Computed values

W(110) with 3.5×10¹⁴ cm⁻² Cl adsorbed on the terrace, etch step *WO2Cl + *Cl → WO2Cl2(g) (the W is an adatom, and takes Cl from the terrace), surface unit cell of 1.13 nm²; transition-state theory on rev-vdW-DF2//r²SCAN+rVV10 (remark: not checked against measurements; the products lie above the transition state); base-10 logarithm of the rate constant over the barrier, in s⁻¹, at 25 °C: 5.3; base-10 logarithm of the rate constant over the barrier, in s⁻¹, at 250 °C: 8.4; base-10 logarithm of the rate constant over the barrier, in s⁻¹, at 600 °C: 10.1
amorphous InGaZnO4, O atom (bonded to 1 In, 1 Ga and 2 Zn; 2.92 Å from the defect) at interstitial H (charge -1; as a hydroxyl; nearest metals Zn at 2.4 Å, Zn at 2.4 Å, Zn at 2.5 Å, In at 2.7 Å and Ga at 2.8 Å); LAK on r²SCAN geometries (remark: such values missed their lab check; a learned potential made the glass; metals trap two of the electrons, and in HSE06 such forms are almost never as stable as charge +1; includes a lasting rearrangement of the glass); nuclear quadrupole coupling constant C_Q of ¹⁷O: 3.76 MHz
amorphous In-Ga-Zn oxide (In:Ga:Zn = 1:1:2), Ga atom (neighbours O at 1.87, 1.87 and 1.87 Å; nearest metal Ga at 2.90 Å; 1.61 Å from the defect) with the most spin in its sphere at an O vacancy (charge +1; the missing O was bonded to 2 Ga and 1 Zn; nearest metals Ga at 1.6 Å, Ga at 2.0 Å, Zn at 2.3 Å, Zn at 3.5 Å and Ga at 3.6 Å); LAK on r²SCAN geometries (remark: a learned potential made the glass; this form is never the stable one in HSE06); integrated s spin density within the atom's PAW sphere: 0.095 electrons; p-projected spin density integrated over the atomic PAW sphere: 0.106 electrons; d-orbital spin population in the atom's PAW sphere: 0.003 electrons
loss of one H atom from adsorbed Ti(NH2) to the N/Ti-terminated TiN(100) surface, leaving Ti(NH)* and H*; harmonic transition-state theory on r²SCAN+rVV10//rev-vdW-DF2 (remark: the same calculation in rev-vdW-DF2 missed its lab check on barriers; the barrier may be too low, as DFT didn't follow the whole path); log₁₀ of the forward rate constant kf (s⁻¹) at 200 °C: 4.4; log₁₀ of the forward rate constant kf (s⁻¹) at 300 °C: 5.9; log₁₀ of the forward rate constant kf (s⁻¹) at 400 °C: 6.9; log10(k_rev/s⁻¹) at 300 °C, per site at unit coverages: 9.1
a shorted capacitor of polar (Pca21) ZrO2 (111) between Pt(111) electrodes, 6 cation planes thick, fcc Pt strained to fit the film, abrupt single-domain model, polarization counted from cubic fluorite; r²SCAN+rVV10 (remark: not checked against measurements); lowest eigenvalue of the in-plane strain tensor of the electrode matched to the film (tension positive): -2.6 %; maximum in-plane principal strain applied to the electrode to match the film (positive for tension): 0.0 %
the reaction Mo(OH)* → Mo* + OH* on Mo(321); harmonic transition-state theory on rev-vdW-DF2 (remark: this method missed its lab check on barriers); log₁₀ of the forward rate constant kf (s⁻¹) at 200 °C: 8.1; log₁₀ of the forward rate constant kf (s⁻¹) at 300 °C: 8.9; log₁₀ of the forward rate constant kf (s⁻¹) at 400 °C: 9.5; log10(k_rev/s⁻¹) at 300 °C, per site at unit coverages: 6.8
bare Cu(111) slab, O atom (bonded to H and C) of intact adsorbed EtCOOH, surface coverage 1.14 nm⁻²; r²SCAN ΔSCF on r²SCAN+rVV10 geometries (remark: its lab check passed, but had no case like this); O 1s BE (vs. EF, one-point calibration to experiment): 533.55 eV
diamond-cubic germanium [Fd-3m], nearest-neighbor B_Ge–H_i pair, at the measured lattice, charge 0, C3v symmetry, atom: the defect's H, with 1 B and 1 Ge as neighbours; r²SCAN; angle at the hydrogen atom between its bonds to B and Ge: 180 °
CaPbZn [P6_3/mmc], r2SCAN lattice parameters and atomic positions; GGA-PBEsol; specific Sharvin conductance, (0001) plane: 0.0747 ×10¹⁵ S/m²; specific Sharvin conductance, (10-10) plane: 0.129 ×10¹⁵ S/m²; specific Sharvin conductance, (11-20) plane: 0.133 ×10¹⁵ S/m²; specific Sharvin conductance, (10-11) plane: 0.127 ×10¹⁵ S/m²
cubic BAs [F-43m], P on B's site, neutral; HSE06 (partly with r²SCAN force constants) + T-matrix (remark: not checked against measurements; rough, as its electronic state depends on the k-points; the force constants are rough); phonon frequency at the scattering resonance: 2.1 THz
NiCl⁻ + F dissociation channel of electron attachment to an isolated NiFCl molecule; ωB97M-V//ωB97X-D3(BJ) (remark: not checked against measurements; a ground state's spin is unsure); thermochemical threshold Eth(0 K): 3.27 eV
amorphous multicomponent oxide with In, Ga and Zn cations in a mole ratio of 4:1:1, O atom (neighbours In at 2.06 Å (which has 5 O), In at 2.13 Å (5 O), In at 2.21 Å (5 O), In at 2.45 Å (5 O); 2.4 Å from the defect) at an O vacancy (charge +2; the missing O was bonded to 2 In and 2 Ga; nearest metals Ga at 2.2 Å, In at 2.3 Å, In at 2.5 Å, Ga at 2.8 Å and Zn at 3.3 Å); LAK ΔSCF on r²SCAN geometries (remark: not checked against measurements; a learned potential made the glass; includes a lasting rearrangement of the glass; without the cell's charged background, about 0.2 eV higher per unit of positive charge); O 1s binding energy relative to the average for oxygen in the defect-free film: 0.43 eV
Al_Ni in NiSi(111) (Ni/Si-terminated, site depth 0.3 Å), c > a > b cell setting; RPBE on rescaled rev-vdW-DF2 geometries (remark: the same calculation in rev-vdW-DF2 missed its lab check on pure metals); formation energy of substitutional Al on the Ni site, referenced to solid Al and ferromagnetic solid Ni: 0.80 eV; segregation energy E_seg with respect to the same type of site at a depth of 4.0 Å (negative if this site is favoured): -0.99 eV
pair of neutral Kr and In atoms in vacuum, lowest electronic state found, unrestricted calculation; scalar-relativistic r²SCAN; net number of unpaired electrons at 3.5 Å: 1
wurtzite ZnS with Ca on 16.7% of the cation sites, stress-free, one quasi-random Zn40Ca8S48 cell, single domain; GGA-PBEsol (remark: not checked against measurements); second-order elastic constant C11: 95 GPa; second-order elastic constant C12: 54 GPa; second-order elastic constant C13: 47 GPa; second-order elastic constant C33: 85 GPa; second-order elastic constant C44: 21 GPa
a-Si3N4 with an areal density of 4.3 per nm² for NH2 and 4.3 per nm² for NH, reaction C5H7O2* + H2 → Hacac + H* at a full inhibitor layer of acetylacetone (enol) (bound by Hacac + NH2* → C5H7O2* + NH3; 3.4 per nm²), at a gas pressure of 10 Pa, in a 1.16 nm² simulation cell; transition-state theory on rev-vdW-DF2//r²SCAN+rVV10 (remark: r2SCAN+rVV10 missed its lab check on layers' densities and losses; a higher saddle may lie on the way; its edge-sharing tetrahedra may be unusually reactive; one patch of a glass that a learned potential made; the slab has a lower form); Arrhenius parameter Ea for the rate constant from the adsorbed state at 250 °C: 1.95 eV; log10 of the first-order rate constant for reaction of the adsorbed species, in s⁻¹, at 250 °C: -8.3; log10 of the back-reaction rate constant in s⁻¹ at 250 °C: -4.7; log10 of the reactive uptake coefficient at 250 °C: -21.2
N_O at the 180° domain wall on (010) in polar orthorhombic Hf0.5Zr0.5O2 (space group Pca2_1), tetragonal mode preserved across the wall, polar layers in registry, layered cation order along c, q = -1, defect at (0.25, 0.25, 0.25) in the nonpolar parent cell, 4-fold coordinated O site, one defect per 53 Å² of wall, wall motion with O remaining in its cation tetrahedron; LDA on r²SCAN+rVV10 geometries (remark: not checked against measurements; uncorrected for its images' field, which can attract the wall); energy barrier for the domain wall to step through the defect in the easier direction: 0.080 eV; harder-direction activation barrier for a domain-wall step across the defect: 0.300 eV; maximum cumulative energy rise as the domain wall passes the defect, easier direction: 0.319 eV; overall barrier to wall passage through the defect, higher-barrier direction: 0.330 eV
adsorbate-free Si(001)-(2×1) surface whose three outermost layers are germanium, reaction Ge2H6(g) → GeH3* + GeH3* (dissociative adsorption; the two halves go to facing atoms of two dimer rows) at whichever two nearby dimer atoms give the lowest path (bare Ge and bare Ge), surface cell area 2.36 nm²; transition-state theory on HSE06-D3(BJ)//r²SCAN+rVV10 (remark: r2SCAN+rVV10 missed its lab check on barriers); log10 of the rate coefficient in s⁻¹ for crossing the barrier out of the adsorbed state at 800 °C: 9.0; log10 of the rate coefficient in s⁻¹ for crossing the barrier out of the adsorbed state at 1000 °C: 9.5
SiMe3(NEt2) adsorbed on amorphous Al2O3 with 7.2 OH per nm², coverage 0.90 per nm², intact; r²SCAN+rVV10 (remark: one small patch, and a learned potential made the glass; the surface is metastable, as it has a lower form); Bader charge on the adsorbate (net, positive for electron loss): 0.07 e; vacuum-level change caused by the adsorbate: -0.40 eV
amorphous In-Ga-Zn oxide (In:Ga:Zn = 1:3:2), O atom (bonded to 1 In and 2 Ga at 1.85 to 2.22 Å), defect-free, quenched sample 2; LAK on r²SCAN geometries (remark: such values missed their lab check; a learned potential made the glass); nuclear quadrupole coupling constant C_Q of ¹⁷O: 4.66 MHz
Langmuir–Hinshelwood step cyclo[C(C(C)(CH3))CCC(CH)CHCH](a) + O(a) → cyclo[C(C(C)(CH3))CCC(C)CHCH](a) + OH(a) over Ru(0001); harmonic transition-state theory on RPBE//rev-vdW-DF2; log10 of the forward reaction rate per site in s⁻¹ at unit coverages and 200 °C: -3.1; log10 of the forward reaction rate per site in s⁻¹ at unit coverages and 300 °C: -0.2; log10 of the forward reaction rate per site in s⁻¹ at unit coverages and 400 °C: 1.9; log10(k_rev/s⁻¹) at 300 °C, per site at unit coverages: 4.5
methylated amorphous SiO2 (a model of SiOCH), with 2.8 Si-CH3 and 1.4 OH per nm², reaction [C4H10O3P]* + Ru(chd)(CO)3 → [C4H10O3P]Ru(chd)(CO)2* + CO (Ru(chd)(CO)3 = tricarbonyl(1,3-cyclohexadiene)ruthenium) at a full inhibitor layer of butylphosphonic acid (bound by BuPO3H2 + OH* → PC4H10O3* + H2O; 0.7 per nm²), 1.45 nm² cell; r²SCAN+rVV10 (remark: not checked against measurements; one patch of a glass that a learned potential made; the slab may have a lower form); reaction energy from the separated reactants to the adsorbed products: 0.84 eV; ΔE, separated reactants → separated products: 1.02 eV
silicon-I, nearest-neighbor Bi_Si–N_i pair, charge 0, Cs symmetry, local vibrational mode: the 2nd highest of 3; r²SCAN; harmonic vibrational frequency: 680 cm^-1; harmonic vibrational frequency (64-site supercell, single k-point): 695 cm^-1; harmonic wavenumber after ¹⁴N → ¹⁵N isotopic substitution at the defect N atom: 665 cm^-1; harmonic frequency with one ²⁸Si atom 1.74 Å from the defect's N replaced by ³⁰Si: 675 cm^-1
the reaction Ti(CH3)Cl3(g) + 21/4 SiH3Cl(g) → TiSi2(s) + SiCl3CH3(g) + 3/4 SiHCl3(g) + 3/2 SiCl2(g) + 15/2 H2(g); optB88-vdW//rev-vdW-DF2 (remark: this method missed its lab check, putting depositions too far uphill); electronic reaction energy ΔEr: 0.90 eV; reaction Gibbs energy at 200 °C with all gaseous species at partial pressures of 1 bar: -1.43 eV; reaction Gibbs energy at 300 °C with all gaseous species at partial pressures of 1 bar: -1.86 eV; reaction Gibbs energy at 400 °C with all gaseous species at partial pressures of 1 bar: -2.31 eV
electron-impact ion-pair formation from gas-phase Ge(OH)2 yielding Ge(OH)⁺ and OH⁻; r²SCAN-D4//ωB97X-D3(BJ) (remark: not checked against measurements); thermochemical threshold Eth(0 K): 9.82 eV
hydroxylated m-ZrO2(-111), bridging OH coverage 4.5 nm⁻², reaction HfI4 → HfI3* + I*, at a gas pressure of 10 Pa, in a 1.33 nm² simulation cell; transition-state theory on HSE06-D3(BJ)//r²SCAN+rVV10 (remark: r2SCAN+rVV10 missed its lab check on sticking probabilities); log10 of the back-reaction rate constant in s⁻¹ at 250 °C: 7.5
amorphous multicomponent oxide with In, Ga and Zn cations in a mole ratio of 2:1:3, In atom (bonded to 7 O at 2.12 to 2.52 Å), defect-free quenched configuration #1; r²SCAN with semicore states (remark: such values missed their lab check, which had only other elements; a learned potential made the glass); ¹¹⁵In nuclear quadrupole coupling constant (C_Q): -187 MHz
lone lithium (Li) atom on free-standing monolayer h-BN with an isolated B vacancy, lattice stretched 2% in both in-plane directions; RPBE on r²SCAN+rVV10 geometries (remark: not checked against measurements; leaving the opening costs more); ΔE‡ for passage through the sheet, relative to the landing site: 1.37 eV
pair of neutral Rb and Ru atoms in vacuum, zero of energy at infinitely separated atoms, lowest electronic state obtained; scalar-relativistic CCSD(T) (remark: not checked against measurements); interaction energy at a separation of 0.45 Å: 3369.2 eV; interaction energy at a separation of 0.5 Å: 2404.5 eV; interaction energy at a separation of 0.6 Å: 1328.6 eV; interaction energy at a separation of 0.7 Å: 797.0 eV; interaction energy at a separation of 0.8 Å: 495.1 eV; interaction energy at a separation of 0.9 Å: 307.9 eV
gaseous SiFI3, 10 Pa partial pressure, N2 buffer gas at 100 Pa; unimolecular rate theory on r²SCAN-D4//PBE0-D3(BJ) (remark: the same calculation in ωB97M-V missed its lab check on main-group rates); upper bound on the total one-step unimolecular decomposition rate constant, as log10(k/s⁻¹), at 100 °C: -21.9; upper bound on the total one-step unimolecular decomposition rate constant, as log10(k/s⁻¹), at 200 °C: -14.3; upper bound on the total one-step unimolecular decomposition rate constant, as log10(k/s⁻¹), at 300 °C: -9.5; upper bound on the total one-step unimolecular decomposition rate constant, as log10(k/s⁻¹), at 400 °C: -6.3; temperature for an upper-limit total one-step unimolecular decomposition rate of 0.01 s⁻¹: 610 °C
amorphous In-Ga-Zn oxide (In:Ga:Zn = 2:1:2), Zn atom (bonded to 5 O; 3.82 Å from the defect) at interstitial H (charge -1; as H on metal; nearest metals Zn at 1.5 Å, Zn at 1.9 Å, Zn at 2.3 Å, In at 2.7 Å and Zn at 3.3 Å); r²SCAN (remark: such values missed their lab check; a learned potential made the glass; usually not the lowest form at this charge; includes a lasting rearrangement of the glass); C_Q (e²qQ/h) of ⁶⁷Zn: -17.7 MHz; η (EFG): 0.64
the reaction SiClI2* → SiI2* + Cl* on Si-terminated TaSi2(10-12); harmonic transition-state theory on rev-vdW-DF2 (remark: this method missed its lab check on barriers); log₁₀ of the forward rate constant kf (s⁻¹) at 200 °C: 9.0; log₁₀ of the forward rate constant kf (s⁻¹) at 300 °C: 9.7; log₁₀ of the forward rate constant kf (s⁻¹) at 400 °C: 10.1; log10(k_rev/s⁻¹) at 300 °C, per site at unit coverages: 8.2